ordered Mg0.8Zn0.2Se in I-4m2 by SevenNet-l3i5 (machine-learned potential) → formation enthalpy -1.13 eV per atom
Ni2Ag3 in R-3m by DFT-HSE06 → near-Fermi-level density of states (DOS, window half-width ≈ 0.2 eV) 0.232 states/eV per atom, spin polarization P close to the Fermi level -3.94 %
Mg2LiTlSe4 in Cm by DFT-r2SCAN (remark: without LO-TO splitting) → maximum zone-center phonon frequency (no LO-TO splitting) 364 cm⁻¹
Ti3SSe5 in P3m1 by optB88-vdW → near-Fermi-level density of states (DOS, window half-width ≈ 0.2 eV) 0.327 states/eV per atom
SnSi3O8 in Pmmm by DFT-PBEsol → formation enthalpy -2.39 eV per atom
YTiHfIr2 in I-4m2 by DFT-r2SCAN → density 11.36 g/cc, mean nearest-neighbour distance 2.724 Å, a 4.332 Å, c-axis lattice parameter 10.90 Å, mean Hf-site bond distance (CN = 4) 2.609 Å
InAl5AsSb5 in P3m1 by rev-vdW-DF2 → theoretical energy band gap 0.45 eV
BaZnO2 in Cmcm, at 8 GPa by DFT-HSE06 (remark: doubtful: differences from other cells or methods may come from unequal k-meshes, smearings or other settings) → lowest zone-centre optic mode frequency (negative when imaginary) 91.18 cm⁻¹